With HSE06, we obtain for Hg₃GeF₆ (R3̄) a calculated band gap of 2.91 eV. With HSE06, we obtain for cubic CdO2 (Pa-3) a calculated band gap of 3.16 eV. Calculations on AgLaOTe (P4/nmm) with HSE06 yield a calculated band gap of 2.40 eV. Calculations on Tl4SiS4 (Cc) with HSE06 yield a calculated band gap of 2.44 eV. As measured, Tl4SiS4 (phase not stated) has a band gap of 2.2 eV.